Simulation summary

crystal, space group, case, method, result
Mn2Co4AlGe, P4/mmm, uniaxial strain ∥ [001]: -1.5%, MVS, net magnetization 1.29 μB per atom
Co3NiAl6, Amm2, -, PET-OMat-S (machine-learned potential), E_form -0.49 eV atom⁻¹